Computed values

[r2SCAN meta-GGA] low-density a-InGaZnO4 model with ρ = 5.53 g·cm⁻³, O atom (neighbours Zn at 1.91 Å (which has 4 O), In at 2.04 Å (4 O), In at 2.09 Å (4 O); 1.81 Å from the defect) at an O vacancy (charge +1; the missing O was bonded to 3 In and 1 Zn; nearest metals In at 1.9 Å, Zn at 2.2 Å, In at 2.5 Å, In at 2.8 Å and In at 2.9 Å) (remark: not checked against measurements; a learned potential made the glass; this form is never the stable one in HSE06): ¹⁷O Fermi contact term = -81.0 MHz, principal value of A(¹⁷O) with the smallest magnitude = -72.0 MHz, principal ¹⁷O hyperfine coupling constant of intermediate magnitude = -72.0 MHz, largest-magnitude principal value of the ¹⁷O hyperfine tensor = -99.0 MHz